1. reaction Ru(CH3)Cp(CO)2* → RuCp(CO)2* + CH3* on Ru(0001) precovered with 7.5 CO per nm², surface cell area 1.59 nm²: rev-vdW-DF2 breaking Ru-C bond distance at the TS 2.47 Å, transition-state imaginary-mode wavenumber with immobile slab atoms, sign dropped 321 cm⁻¹, net charge on the adsorbate at the saddle point (Bader partitioning) -0.55 e, zero-point energy correction to the forward activation energy -0.10 eV
2. reaction Ru(tmm)(CO)* → Ru(tmm)* + CO* on Al/Ru-terminated RuAl(110), tmm: trimethylenemethane: rev-vdW-DF2 breaking Ru-C bond distance at the TS 2.86 Å, transition-state imaginary-mode wavenumber with immobile slab atoms, sign dropped 59 cm⁻¹, net charge on the adsorbate at the saddle point (Bader partitioning) -1.21 e, zero-point energy correction to the forward activation energy -0.01 eV